[phonons alone in r²SCAN, at 300 K] Zr2AlN MAX phase, spin-orbit: if heavy: phonon-limited resistivity at 300 K in r2SCAN, with any correction for spin-orbit coupling = 24.36 μΩ cm, mean free path of electrons at 300 K in r2SCAN, with any correction for spin-orbit coupling = 7.1 nm
[phonons alone in r²SCAN, at 300 K] NiRu3Al4 [P4/mmm], spin-orbit: if heavy: phonon-limited resistivity at 300 K in r2SCAN, with any correction for spin-orbit coupling = 12.63 μΩ cm, mean free path of electrons at 300 K in r2SCAN, with any correction for spin-orbit coupling = 7.8 nm
[the Boltzmann equation for a metal (on r²SCAN's electron-phonon coupling, with PBEsol's spin-orbit correction)] tetragonal WSi2 [I4/mmm], spin-orbit: if heavy: phonon-limited resistivity at 300 K in r2SCAN, with any correction for spin-orbit coupling = 10.79 μΩ cm, phonon-limited resistivity at 300 K along the best direction in r2SCAN, with any correction for spin-orbit coupling = 8.58 μΩ cm, ratio of the highest to the lowest resistivity by direction in r2SCAN, with any correction for spin-orbit coupling = 1.44, mean free path of electrons at 300 K in r2SCAN, with any correction for spin-orbit coupling = 51.2 nm, Drude lifetime of the electrons at 300 K = 64.7 fs, resistivity at 300 K of a square wire 8 nm wide in r2SCAN, with any correction for spin-orbit coupling = 29.2 μΩ cm
[phonons alone in r²SCAN, at 300 K] Nb2Zn3Al3 [Pmmm], spin-orbit: if heavy: phonon-limited resistivity at 300 K in r2SCAN, with any correction for spin-orbit coupling = 11.68 μΩ cm, mean free path of electrons at 300 K in r2SCAN, with any correction for spin-orbit coupling = 15.6 nm
[phonons alone in r²SCAN, at 300 K] Sc2AlZr2N5 [C2/m], spin-orbit: if heavy: phonon-limited resistivity at 300 K in r2SCAN, with any correction for spin-orbit coupling = 19.49 μΩ cm, mean free path of electrons at 300 K in r2SCAN, with any correction for spin-orbit coupling = 7.5 nm
[phonons alone in r²SCAN, at 300 K] Zr3B3N [Cmcm], spin-orbit: if heavy: phonon-limited resistivity at 300 K in r2SCAN, with any correction for spin-orbit coupling = 44.83 μΩ cm, mean free path of electrons at 300 K in r2SCAN, with any correction for spin-orbit coupling = 5.7 nm
[phonons alone in r²SCAN, at 300 K] orthorhombic nickel monogermanide, spin-orbit: if heavy: phonon-limited resistivity at 300 K in r2SCAN, with any correction for spin-orbit coupling = 10.84 μΩ cm, mean free path of electrons at 300 K in r2SCAN, with any correction for spin-orbit coupling = 13.0 nm
[phonons alone in r²SCAN, at 300 K] Zr2Si3 [Pmmn], spin-orbit: if heavy: phonon-limited resistivity at 300 K in r2SCAN, with any correction for spin-orbit coupling = 21.66 μΩ cm, mean free path of electrons at 300 K in r2SCAN, with any correction for spin-orbit coupling = 10.1 nm
[the Boltzmann equation for a metal (on r²SCAN's electron-phonon coupling, with PBEsol's spin-orbit correction)] LaInBiSb [P21/m], spin-orbit: if heavy: phonon-limited resistivity at 300 K in r2SCAN, with any correction for spin-orbit coupling = 41.55 μΩ cm, phonon-limited resistivity at 300 K along the best direction = 27.80 μΩ cm, ratio of the highest to the lowest resistivity by direction = 10.77, mean free path of electrons at 300 K in r2SCAN, with any correction for spin-orbit coupling = 8.3 nm, Drude lifetime of the electrons at 300 K in r2SCAN, with any correction for spin-orbit coupling = 10.6 fs, resistivity at 300 K of a square wire 8 nm wide in r2SCAN, with any correction for spin-orbit coupling = 61.3 μΩ cm
[phonons alone in r²SCAN, at 300 K] YB2C [Pbam], spin-orbit: if heavy: phonon-limited resistivity at 300 K in r2SCAN, with any correction for spin-orbit coupling = 29.18 μΩ cm, mean free path of electrons at 300 K in r2SCAN, with any correction for spin-orbit coupling = 8.0 nm
[phonons alone in r²SCAN, at 300 K] Ti2AlB2N2 [R-3m], spin-orbit: if heavy: phonon-limited resistivity at 300 K in r2SCAN, with any correction for spin-orbit coupling = 12.93 μΩ cm, mean free path of electrons at 300 K in r2SCAN, with any correction for spin-orbit coupling = 13.0 nm
[phonons alone in r²SCAN, at 300 K] Sr2Y3N4 [R-3m], spin-orbit: if heavy: phonon-limited resistivity at 300 K in r2SCAN, with any correction for spin-orbit coupling = 7.39 μΩ cm, mean free path of electrons at 300 K in r2SCAN, with any correction for spin-orbit coupling = 106.0 nm